Calculated properties

cesium lead chloride (Cs2PbCl6) (space group P-3m1) by DFT (PBEsol) -> bulk modulus B 12 GPa
LaGa3Al intermetallic (space group I4mm) by DFT (PBEsol) -> bulk modulus B 73 GPa
SrY3Pd4 (space group Cm) by PET-MAD-S 1.6 (machine-learned potential) -> bulk modulus B 67 GPa
La4AsPTe2 (space group Pmm2) by r2SCAN meta-GGA -> bulk modulus B 64 GPa
ScZrNi4Al2 intermetallic (space group P-6m2) by DFT (PBEsol) -> bulk modulus B 145 GPa
Ac3La intermetallic (space group Pm-3m) by r2SCAN meta-GGA -> bulk modulus B 22 GPa
NaLi3Mn2Br4Cl4 (space group Pm) by MACE-MPA-0 (machine-learned potential) -> bulk modulus B 20 GPa
barium scandium aluminum oxide (Ba3ScAlO6) (space group Cmcm) by SevenNet-0 (machine-learned potential) -> bulk modulus B 94 GPa
Ga4Al2PBi3Sb2 (space group P1) by PET-OMat-S (machine-learned potential) -> bulk modulus B 43 GPa
ZrTiGe2O8 (space group I-4) by DFT (PBEsol) -> bulk modulus B 219 GPa
Cd2Hg2S2SeTe (space group Amm2) by Stillinger-Weber (force field) -> bulk modulus B 55 GPa
Al2TeSe4 (space group I4/m) by DFT (PBEsol) -> bulk modulus B 24 GPa
PdAuIn2 intermetallic (space group P4/mmm) by DFT (PBEsol) -> bulk modulus B 115 GPa
InGeTe3 (space group R-3) by rVV10 -> bulk modulus B 27 GPa
Lu4SeS3 (space group Pm-3m) by DFT (PBEsol) -> bulk modulus B 108 GPa
HgAsP (space group R3m) by DFT (PBEsol) -> bulk modulus B 25 GPa